DFT results

Ba2HfSe2S2 (I4/mmm) / HSE06 / theoretical energy gap: 1.40 eV
PbC4NH5S2 (P-1) / r2SCAN / Pb 6p orbital occupancy per atom: 1.4 / occupied Pb 6p band center relative to the valence band maximum: -2.90 eV / C 2p orbital occupancy per atom: 2.7 / occupied C 2p band center relative to the valence band maximum: -5.84 eV / S 3p orbital occupancy per atom: 4.3 / occupied S 3p band center relative to the valence band maximum: -2.77 eV
Cs2NaGaP2 (Ibam) / r²SCAN+rVV10 / average Bader volume of Cs: 37.8 Å³ / average Bader volume of Na: 9.5 Å³ / average Bader volume of Ga: 15.0 Å³ / average Bader volume of P: 35.7 Å³
Gd2Co2Br (P-6m2) / r2SCAN / size of the Br NMR quadrupolar coupling CQ: 40.7 MHz / highest nuclear quadrupole resonance frequency of bromine: 20.4 MHz
SrPd4Si (Pmma) / r2SCAN / atomic volume: 18.0 Å³ per atom
FePtAl2 (Fm-3m) / r2SCAN / average Bader charge of Fe: -0.78 e / average Bader charge of Pt: -3.29 e / average Bader charge of Al: 2.04 e
V4Cr2Ga3C3 (C2/c) / r2SCAN / atomic volume: 11.7 Å³ per atom
Li15(NH)7(NH2) (Pc) / r2SCAN / me*: 0.62 mₑ
Zr8Fe2Zn (C2/m) / r2SCAN / modulus of rigidity: 33.3 GPa / E: 89.2 GPa / Poisson's ratio: 0.34 / theoretical density: 6.83 g cm⁻³ / B: 91.2 GPa / elastic anisotropy (universal index): 0.41
Li16Nb2ON8 (R-3) / r2SCAN / average Bader charge of Li: 0.86 e / average Bader charge of Nb: 2.15 e / average Bader charge of O: -1.76 e / average Bader charge of N: -2.04 e
Y3CrAl3Sn2 (P-62m) / r2SCAN / modulus of rigidity: 54.7 GPa / E: 132 GPa / Poisson's ratio: 0.21 / theoretical density: 5.28 g cm⁻³ / B: 75.9 GPa / elastic anisotropy (universal index): 0.20
C3H11N11O3 (P-1) / r²SCAN+rVV10 / effective mass of holes at an angle of 28° to [101]: 2.1 mₑ / effective mass of holes at an angle of 10° to [1−1−1]: 4.8 mₑ / effective mass of holes at an angle of 23° to [01−1]: 9.5 mₑ
Sc5Ni2PtIn2 (P4/mbm) / r2SCAN / atomic volume: 19.2 Å³ per atom
ordered CuSe0.5S0.5 (P-4m2) / HSE06 / theoretical energy gap: 0.00 eV
In2Mo2O7(SeO3)2·H2O (C2/c) / r2SCAN / average Bader volume of In: 11.7 Å³ / average Bader volume of Mo: 9.5 Å³ / average Bader volume of H: 1.9 Å³ / average Bader volume of Se: 16.9 Å³ / average Bader volume of O: 15.0 Å³
CrNiPd2 (P4/mmm) / r2SCAN / plasma energy ħω_p: 4.88 eV / √⟨v_F²⟩: 3.60 ×10⁵ m/s / product of electrical resistivity ρ and carrier mean free path λ: 8.23 ×10⁻¹⁶ Ω m² / minimum plasma frequency: 4.71 eV / highest plasma frequency ωp in any direction: 4.96 eV / product of bulk resistivity and mean free path (ρ0λ) along the optimal axis: 7.86 ×10⁻¹⁶ Ω m²